MgHf$_2$In (space group P4/mmm) | DFT (r2SCAN) | unscreened Drude plasma energy 4.60 eV | minimum Drude plasma frequency over polarization directions 3.61 eV | lowest plasmon excitation energy 14.16 eV | LSPR quality factor −ε′/ε″ (λ = 633 nm) 0.03 | α$_s$ (opaque sample) 43 % | VLT (10 nm film) 29 %
Y2CuAl3 (space group P3m1) | DFT (r2SCAN) | unscreened Drude plasma energy 2.95 eV | minimum Drude plasma frequency over polarization directions 1.59 eV | lowest plasmon excitation energy 13.70 eV | LSPR quality factor −ε′/ε″ (λ = 633 nm) 0.28 | α$_s$ (opaque sample) 46 % | VLT (10 nm film) 33 %
CoCu$_7$ (space group Fm-3m) | DFT (r2SCAN) | unscreened Drude plasma energy 5.21 eV | minimum Drude plasma frequency over polarization directions 4.89 eV | lowest plasmon excitation energy 10.64 eV | LSPR quality factor −ε′/ε″ (λ = 633 nm) 1.2 | α$_s$ (opaque sample) 24 % | VLT (10 nm film) 33 %
Mg$_2$Ag$_3$Ga (space group P2/m) | DFT (r2SCAN) | unscreened Drude plasma energy 7.01 eV | minimum Drude plasma frequency over polarization directions 6.57 eV | lowest plasmon excitation energy 9.34 eV | LSPR quality factor −ε′/ε″ (λ = 633 nm) 0.66 | α$_s$ (opaque sample) 24 % | VLT (10 nm film) 19 %
V$_8$Cr$_2$Ir (space group C2/m) | DFT (r2SCAN) | unscreened Drude plasma energy 4.49 eV | minimum Drude plasma frequency over polarization directions 4.17 eV | lowest plasmon excitation energy 11.37 eV | LSPR quality factor −ε′/ε″ (λ = 633 nm) 0.00 | α$_s$ (opaque sample) 36 % | VLT (10 nm film) 15 %
SrMgPdGe2 (space group I-4m2) | DFT (r2SCAN) | unscreened Drude plasma energy 4.32 eV | minimum Drude plasma frequency over polarization directions 4.09 eV | lowest plasmon excitation energy 13.82 eV | α$_s$ (opaque sample) 49 % | VLT (10 nm film) 35 % | width of the hyperbolic region 0.00 eV
Sc$_2$HfRh$_3$ (space group Cmmm) | DFT (r2SCAN) | unscreened Drude plasma energy 5.31 eV | minimum Drude plasma frequency over polarization directions 5.04 eV | lowest plasmon excitation energy 12.00 eV | LSPR quality factor −ε′/ε″ (λ = 633 nm) 0.28 | α$_s$ (opaque sample) 45 % | VLT (10 nm film) 45 %
BaAu2Ga5 (space group Immm) | DFT (r2SCAN) | unscreened Drude plasma energy 4.75 eV | minimum Drude plasma frequency over polarization directions 4.25 eV | lowest plasmon excitation energy 12.70 eV | LSPR quality factor −ε′/ε″ (λ = 633 nm) 0.28 | α$_s$ (opaque sample) 33 % | VLT (10 nm film) 16 %
Zr$_2$Ir$_2$Au (space group P4/mbm) | DFT (r2SCAN) | unscreened Drude plasma energy 4.29 eV | minimum Drude plasma frequency over polarization directions 3.79 eV | lowest plasmon excitation energy 12.89 eV | α$_s$ (opaque sample) 42 % | VLT (10 nm film) 22 % | width of the hyperbolic region 0.00 eV
La$_3$InSn$_6$ (space group Cmmm) | DFT (r2SCAN) | unscreened Drude plasma energy 3.93 eV | minimum Drude plasma frequency over polarization directions 2.99 eV | lowest plasmon excitation energy 12.98 eV | LSPR quality factor −ε′/ε″ (λ = 633 nm) 0.25 | α$_s$ (opaque sample) 35 % | VLT (10 nm film) 23 %
Ca$_5$Pd$_4$Pt (space group P4/mmm) | DFT (r2SCAN) | unscreened Drude plasma energy 4.11 eV | minimum Drude plasma frequency over polarization directions 3.90 eV | lowest plasmon excitation energy 9.89 eV | LSPR quality factor −ε′/ε″ (λ = 633 nm) 1.4 | α$_s$ (opaque sample) 31 % | VLT (10 nm film) 46 %
LaAgAl$_4$ (space group C2/m) | DFT (r2SCAN) | unscreened Drude plasma energy 3.27 eV | minimum Drude plasma frequency over polarization directions 2.70 eV | lowest plasmon excitation energy 13.21 eV | LSPR quality factor −ε′/ε″ (λ = 633 nm) 0.29 | α$_s$ (opaque sample) 34 % | VLT (10 nm film) 16 %
Au$_3$Bi$_5$Sb (space group P31m) | r2SCAN+rVV10 | unscreened Drude plasma energy 6.89 eV | minimum Drude plasma frequency over polarization directions 6.20 eV | lowest plasmon excitation energy 10.81 eV | LSPR quality factor −ε′/ε″ (λ = 633 nm) 1.2 | α$_s$ (opaque sample) 17 % | VLT (10 nm film) 16 %
Au$_2$HfAl (space group P6$_3$/mmc) | DFT (r2SCAN) | unscreened Drude plasma energy 3.74 eV | minimum Drude plasma frequency over polarization directions 3.33 eV | lowest plasmon excitation energy 13.31 eV | α$_s$ (opaque sample) 49 % | VLT (10 nm film) 26 % | width of the hyperbolic region 0.00 eV
La$_4$Au$_5$Ge$_2$ (space group P2/m) | DFT (r2SCAN) | unscreened Drude plasma energy 3.00 eV | minimum Drude plasma frequency over polarization directions 1.96 eV | lowest plasmon excitation energy 12.35 eV | LSPR quality factor −ε′/ε″ (λ = 633 nm) 0.18 | α$_s$ (opaque sample) 45 % | VLT (10 nm film) 30 %
TiVMo$_3$ (space group Cmcm) | DFT (r2SCAN) | unscreened Drude plasma energy 5.70 eV | minimum Drude plasma frequency over polarization directions 4.66 eV | lowest plasmon excitation energy 11.07 eV | LSPR quality factor −ε′/ε″ (λ = 633 nm) 0.15 | α$_s$ (opaque sample) 32 % | VLT (10 nm film) 14 %
La2Mg16Al (space group R3m) | DFT (r2SCAN) | unscreened Drude plasma energy 2.83 eV | minimum Drude plasma frequency over polarization directions 2.76 eV | lowest plasmon excitation energy 10.87 eV | LSPR quality factor −ε′/ε″ (λ = 633 nm) 0.96 | α$_s$ (opaque sample) 27 % | VLT (10 nm film) 20 %
Ru$_2$PdGa$_3$ (space group Cmmm) | DFT (r2SCAN) | unscreened Drude plasma energy 4.74 eV | minimum Drude plasma frequency over polarization directions 4.01 eV | lowest plasmon excitation energy 19.22 eV | α$_s$ (opaque sample) 48 % | VLT (10 nm film) 24 % | width of the hyperbolic region 0.00 eV
TlPdSe (space group C2/m) | r2SCAN+rVV10 | unscreened Drude plasma energy 1.66 eV | minimum Drude plasma frequency over polarization directions 0.86 eV | lowest plasmon excitation energy 10.63 eV | onset of interband transitions 0.54 eV | α$_s$ (opaque sample) 51 % | VLT (10 nm film) 25 %
Y$_4$Rh$_2$Pd (space group R-3m) | DFT (r2SCAN) | unscreened Drude plasma energy 4.07 eV | minimum Drude plasma frequency over polarization directions 3.95 eV | lowest plasmon excitation energy 11.32 eV | LSPR quality factor −ε′/ε″ (λ = 633 nm) 0.26 | α$_s$ (opaque sample) 45 % | VLT (10 nm film) 34 %
ScZr$_2$Cu$_2$ (space group P4/mbm) | DFT (r2SCAN) | unscreened Drude plasma energy 2.41 eV | minimum Drude plasma frequency over polarization directions 2.19 eV | lowest plasmon excitation energy 7.31 eV | LSPR quality factor −ε′/ε″ (λ = 633 nm) 0.39 | α$_s$ (opaque sample) 40 % | VLT (10 nm film) 38 %
La2SI2 (space group R-3m) | r2SCAN+rVV10 | unscreened Drude plasma energy 1.55 eV | minimum Drude plasma frequency over polarization directions 0.13 eV | lowest plasmon excitation energy 1.80 eV | width of the transparency window above the plasmon 0.00 eV | α$_s$ (opaque sample) 61 % | VLT (10 nm film) 65 %
Hf$_2$ZrSb (space group Cmcm) | DFT (r2SCAN) | unscreened Drude plasma energy 3.57 eV | minimum Drude plasma frequency over polarization directions 2.39 eV | lowest plasmon excitation energy 17.19 eV | LSPR quality factor −ε′/ε″ (λ = 633 nm) 0.06 | α$_s$ (opaque sample) 46 % | VLT (10 nm film) 31 %
Ca$_2$ScRh$_5$Si$_2$ (space group P4/mbm) | DFT (r2SCAN) | unscreened Drude plasma energy 3.60 eV | minimum Drude plasma frequency over polarization directions 2.83 eV | lowest plasmon excitation energy 12.46 eV | LSPR quality factor −ε′/ε″ (λ = 633 nm) 0.15 | α$_s$ (opaque sample) 44 % | VLT (10 nm film) 35 %